First-principles data

Formula & Space group & Case & Method & Remark & Result \\
\hline
Ca$_{2}$Cu$_{4}$Ga$_{3}$Si & P$\bar{4}$m2 & - & PBEsol & - & electronic density of states near the Fermi level (within about 0.4 eV) 0.404 states/eV per atom \\
Mg$_{3}$Pt$_{2}$Zr & Pmc2$_{1}$ & neutral interstitial C atom (C$_{\mathrm{i}}$), 24-atom cell, from the pure elements & PBEsol & - & E$_{form}$ 0.96 eV \\
Ag$_{4}$La$_{5}$Y & P4/mmm & (110) surface, 7.9 Å film & PBEsol & - & surface energy σ 0.89 J/m^2 \\
Ag$_{2}$CSc$_{2}$ & R$\bar{3}$m & (10$\bar{1}$1) surface, 11.2 Å film & LDA & - & electronic density of states near the Fermi level (within about 0.2 eV) 0.615 states/eV per atom \\
Br$_{2}$Li$_{4}$NNa & R$\bar{3}$m & (11$\bar{2}$0) surface, 3.8 Å film & HSE06 & - & CBM depth below vacuum 1.81 eV \\
C$_{2}$Hf$_{4}$N$_{3}$Ti & Immm & - & r2SCAN+SOC & - & electronic density of states near the Fermi level (within about 0.2 eV) 0.310 states/eV per atom \\
TiNb2Ru4Al & R-3m & neutral C interstitial, 32-atom cell, from the pure elements & LDA & doubtful: it includes the strain energy of another functional's geometry & E$_{form}$ 0.23 eV \\
HfPt$_{2}$Se$_{8}$Ti & P2/m & neutral Pt vacancy (V$_{\mathrm{Pt}}$) (site 1 of 2), 24-atom cell, from the pure elements & rev-vdW-DF2 & - & E$_{form}$ 3.22 eV \\
YPtAl & Pnma & (010) surface, 8.7 Å film & PBEsol & - & surface energy σ 1.60 J/m^2 \\
cubic CZr$_{2}$ & Fd$\bar{3}$m & (001) surface, 4.7 Å film & r2SCAN & - & IP 3.52 eV \\
Al$_{6}$N$_{8}$SnZn & P$\bar{4}$2m & - & evGW0@r2SCAN & - & calculated largest energy gap near the Fermi level 3.801 eV; calculated energy of the lowest unoccupied state relative to the highest occupied state 3.801 eV \\
Fe4CoAl2 & R-3m & - & SevenNet-0 (machine-learned potential) & - & atomic volume 11.7 Å³/atom \\
Gd2CuO4 & I4/mmm & (100) surface, 3.9 Å film & r2SCAN & - & largest on-site spin moment 6.784 μ_B \\
InNb$_{5}$ & P4/mmm & - & PBEsol & - & electronic density of states near the Fermi level (within about 0.2 eV) 0.770 states/eV per atom \\
Fe$_{8}$Mo$_{3}$Sc & P3m1 & - & r2SCAN & doubtful & lattice parameter a 4.843 Å; c lattice constant 7.885 Å \\
Ru$_{2}$Si & C2/m & (001) surface, 5.4 Å film & r2SCAN+rVV10 & doubtful: it includes the strain energy of another functional's geometry & surface energy σ 2.97 J/m^2 \\